Al2O3 on (001) germanium, Ge dangling bond (backed by three Ge) with added F (charge 0; 0.4 Å into the amorphous Al2O3 from the interface; nearest its centre are F at 0.9 Å, Ge at 0.9 Å and O at 2.1 Å) in a stack by PBEsol on HSE06 geometries (remark: atoms' shifts narrowly missed their lab check; one small model of the interface; the defect has rebonded away from its first site) => initial-state Ge 2p binding-energy shift caused by the defect (one atom 3.2 Å from the defect's centre) 0.12 eV, initial-state O 1s binding-energy shift caused by the defect (one atom 3.3 Å from the defect's centre) -0.07 eV, initial-state Al 2p binding-energy shift caused by the defect (one atom 3.3 Å from the defect's centre) 0.28 eV, initial-state O 1s binding-energy shift caused by the defect (one atom 3.5 Å from the defect's centre) -0.04 eV, initial-state Ge 2p binding-energy shift caused by the defect (one atom 3.6 Å from the defect's centre) -0.17 eV, initial-state O 1s binding-energy shift caused by the defect (one atom 3.7 Å from the defect's centre, the lower in value of 2 sorts there) -0.11 eV